Simulation summary

NbSO [Pm] | DFT-r2SCAN (remark: doubtful: it includes the strain energy of another functional's geometry) | energy of mixing from NbO2 and NbS2 in the R3m structure: 0.945 meV/atom
Nb₂SO₃ [Pm] | r2SCAN+D3(BJ) (remark: doubtful: the cell and its end members may not have kept one structure) | energy of mixing from NbO2 and NbS2 in the R3m structure: 19.45 meV/atom